## SnSi5C6 [C2], at 15 GPa
r²SCAN results
lattice constant a: 9.763 Å
lattice constant b: 4.378 Å
lattice constant c: 6.183 Å
density: 4.384 g/cm³
mean distance to the nearest neighbour: 1.865 Å
shortest distance from Sn to its first shell of neighbours: 2.072 Å